Crystal  Case  Theory  Remark  Transition level below conduction band (0/-2) [eV]
molecule of O2 occupying an interstice of the amorphous InGaZnO4 network  at a site beside a void where it rests at charge 0 as a triplet O2 molecule, with O bonded to Zn at 2.47 Å, and O bonded to In at 2.52 Å, In at 2.59 Å  HSE06 (relaxed in HSE06)  a learned potential made the glass; not checked against measurements, and a related check on crystals missed; one site in one model  0.81